Computed values

bare W(110) slab, reaction Hf(NEtMe)4 → Hf(NEtMe)3* + NEtMe* (Hf(NEtMe)4 = tetrakis(ethylmethylamido)hafnium) at a full inhibitor layer of ethanol (bound by EtOH → C2H5O* + ½ H2; 6.7 per nm²), 1.48 nm² cell; optB88-vdW//r2SCAN+rVV10 (remark: not checked against measurements; from a constrained structure, not a true saddle; the inhibitors move aside, over an unknown barrier); TS energy relative to separated reactants 4.80 eV; transition-state energy relative to the adsorbed state 5.80 eV; shift of the transition-state energy by the inhibitor, inhibited less uninhibited surface, each at its best site 7.48 eV
amorphous SiO2 with 4.1 OH per nm², reaction Ru(tmm)(CO)3 → Ru(tmm)(CO)2* + CO (Ru(tmm)(CO)3 = tricarbonyl(trimethylenemethane)ruthenium) at a full inhibitor layer of methanesulfonic acid (bound by MeSO3H + OH* → CH3SO3* + H2O; 3.4 per nm²), less one molecule per cell,, 1.45 nm² cell; ωB97M-V//r2SCAN+rVV10 (remark: not checked against measurements; one patch of a glass that a learned potential made; the slab has a lower form); TS energy relative to separated reactants 0.86 eV; transition-state energy relative to the adsorbed state 1.72 eV; shift of the transition-state energy by the inhibitor, inhibited less uninhibited surface, each at its best site 0.02 eV
amorphous Si3N4 with 4.3×10¹⁴ cm⁻² NH2 and 4.3×10¹⁴ cm⁻² NH, reaction [C2F3O2]* + MoCl5 → Cl* + [C2F3O2]MoCl4 at a full inhibitor layer of CF3COOH (bound by CF3COOH + NH2* → C2O2F3* + NH3; 3.4 per nm²), 1.16 nm² cell; r2SCAN+rVV10 (remark: not checked against measurements; its edge-sharing tetrahedra may be unusually reactive; one patch of a glass that a learned potential made; the slab has a lower form); TS energy relative to separated reactants 1.37 eV; transition-state energy relative to the adsorbed state 2.07 eV; reaction energy to the adsorbed products, relative to the separated reactants -0.22 eV; overall reaction energy, separated reactants to separated products 0.25 eV
bare Ru(0001) slab, reaction Ru(dmbd)(CO)3 → C9H9O3Ru* + H* (by C-H scission; Ru(dmbd)(CO)3 = tricarbonyl(2,3-dimethylbutadiene)ruthenium) at a full inhibitor layer of trimethoxy(propyl)silane (bound by Si(nPr)(OMe)3 → SiC6H15O3* + ½ H2; 1.9 per nm²), 1.57 nm² cell; rev-vdW-DF2//r2SCAN+rVV10 (remark: not checked against measurements; an unconfirmed saddle; the inhibitors move aside, over an unknown barrier); TS energy relative to separated reactants 1.14 eV; transition-state energy relative to the adsorbed state 1.56 eV; shift of the transition-state energy by the inhibitor, inhibited less uninhibited surface, each at its best site 4.32 eV
amorphous Al2O3 film surface with an areal OH density of 7.2/nm², reaction AlMe3 → AlMe2* + Me* (AlMe3 = trimethylaluminium) at a full inhibitor layer of aniline (bound by aniline + OH* → C6H6N* + H2O; 4.5 per nm²), 1.11 nm² cell; optB88-vdW//r2SCAN+rVV10 (remark: not checked against measurements; from a constrained structure, not a true saddle; one patch of a glass that a learned potential made; the slab has a lower form); TS energy relative to separated reactants 1.61 eV; transition-state energy relative to the adsorbed state 2.15 eV; shift of the transition-state energy by the inhibitor, inhibited less uninhibited surface, each at its best site 2.79 eV
amorphous HfO2 film surface with an areal OH density of 6.7/nm², reaction [C5H7O2]* + Hf(OtBu)4 → OtBu* + [C5H7O2]Hf(OtBu)3* (Hf(OtBu)4 = tetrakis(tert-butoxo)hafnium) at a full inhibitor layer of acetylacetone (enol) (bound by Hacac + OH* → C5H7O2* + H2O; 3.3 per nm²), less one molecule per cell,, 1.19 nm² cell; rev-vdW-DF2//r2SCAN+rVV10 (remark: not checked against measurements; an unconfirmed saddle; one patch of a glass that a learned potential made); TS energy relative to separated reactants 1.17 eV